Simulation summary

| Formula | Space group | Case | Functional | Remark | Result |
|---|---|---|---|---|---|
| F-43m AlP host with magnesium incorporated at 1.56% of the aluminum lattice positions (3.8×10²⁰ cm⁻³) | - | periodic array of neutral dopants, at the undoped r2SCAN lattice, no spin-orbit coupling | HSE06 on r2SCAN geometries | not checked against measurements | calculated undoped host band gap 2.286 eV |
| interstitial H near the interface of amorphous SiO2 on β-Ga2O3(010) | - | 1.6 Å into the amorphous SiO2 from interface 2, bonded to 1 O at charge +1, bonded to 1 Ga at charge -1 | DFT-HSE06 | one site in one model; its depth differs with its charge | net spin magnetic moment in charge state -1 0.00 Bohr magnetons; H–Ga bond length, the shortest bond of the H atom, in charge state -1 1.535 Å; IAO partial charge on H (charge state -1) -0.12 e |
| Co(CH2CHCH2)(CO)3 adsorbate on Co(0001) | - | - | optB88-vdW//rev-vdW-DF2 | the same calculation in rev-vdW-DF2 missed its lab check on binding energies; a ligand is bound by another atom than usual | harmonic Gibbs free energy of adsorption at 10 Pa and 200 °C -1.08 eV; harmonic Gibbs free energy of adsorption at 10 Pa and 300 °C -0.78 eV; harmonic Gibbs free energy of adsorption at 10 Pa and 400 °C -0.48 eV |
| alpha-quartz silica | P3221 | substitutional C on the O site complexed with interstitial Li, charge 0, spin 1/2, about C1 symmetry, nucleus: O with 2 Si at 1.60 Å, 2.79 Å from the atom with the most spin | r2SCAN on HSE06 geometries | in a test radical the isotropic part was over 25% off the all-electron value | isotropic part of the ¹⁷O hyperfine tensor -3.93 MHz; anisotropic ¹⁷O hyperfine coupling constant b (A∥ = a + 2b) -3.70 MHz |
| the gas-phase protolysis Si(OCH3)4 + HBr → SiBr(OCH3)3 + CH3OH | - | - | r2SCAN-D4//ωB97X-D3(BJ) | - | enthalpy change from reactants to products at 298 K 16.5 kJ mol⁻¹ |
| regular Hf–O bond near the HfO2/Ge(001) interface | - | 1.8 Å into the amorphous HfO2 from interface 1, the upper (001) face of Ge against HfO2, total charge 0, reaction: among the atoms of Hf-O + H2O, a step that breaks Ge-Ge, O-Hf, O-Hf, Hf-O and O-H and forms Ge-O, Hf-O, Hf-O and O-H | RPBE | one path at one site in one model; an end point may not be fully relaxed; the path dips below its start; not checked against measurements | relative energy of the initial state (zero: separated neutral site and H2O gas molecule) 0.23 eV |
| Ag interstitial in a-TiO2 | - | charge +1, mean over cells' lowest sites | DFT-r2SCAN | this method missed its lab check; a learned potential made the glass | nearest-neighbour distance from Ag 2.24 Å |
| cubic yttrium oxide | Ia-3 | substitutional Ge on the Y site complexed with substitutional Hf on the Y site, in its lowest form at each charge | DFT-HSE06 | not checked against measurements | relaxation volume in charge state 0 -3.7 Å^3; lower bound over defect orientations of the formation energy change per unit tensile biaxial strain in the (001) plane, defect charge 0 -24 meV/%; maximum dE_f/dε over defect orientations for biaxial tensile strain in the (001) plane, charge state 0 77 meV/%; dE_f/dε for uniaxial stress ∥ [110] (ε > 0 in tension, q = 0, min. over orientations) -19 meV/%; rate of change of the formation energy with uniaxial-stress tensile strain along [110], q = 0, highest value over orientations 66 meV/% |
| AlMo3 | Pm-3n | substitutional Cu on the Mo site | RPBE on r2SCAN geometries | not checked against measurements | defect formation energy of dissolved Cu, chemical potentials fixed by bulk Cu and bulk Mo 1.66 eV |
| amorphous In-Ga oxide (In:Ga = 1:2) | - | O atom (bonded to 2 In and 1 Ga; 2.88 Å from the defect) at an O vacancy holding one H (charge +1; as H on metal; the missing O was bonded to 2 In and 2 Ga; nearest metals Ga at 1.9 Å, In at 2.1 Å, In at 2.3 Å, Ga at 2.5 Å and Ga at 3.7 Å) | LAK on r2SCAN geometries | such values missed their lab check; a learned potential made the glass; the structure isn't a minimum in HSE06 | ¹⁷O C_Q 5.22 MHz |
| the reaction SiH3N(CH3)2* → N(CH3)2* + SiH3* on Ru/Si-terminated CsCl-type RuSi(110) precovered with 14.4 Si per nm² | - | 0.97 nm² cell | optB88-vdW//rev-vdW-DF2 | the same calculation in rev-vdW-DF2 missed its lab check on clean surfaces' barriers; it binds differently on the clean surface | ΔETS relative to the clean surface (gas-phase reference for both) 0.74 eV |
| 5-atom Sn nanocluster on ML h-BN | - | lowest form found, unreacted with the surface | DFT-PBEsol | the same calculation in r2SCAN+rVV10 missed its lab check; the program warned about an electronic state | Eb = (E_slab + n E_atom − E_cluster/slab)/n 2.74 eV |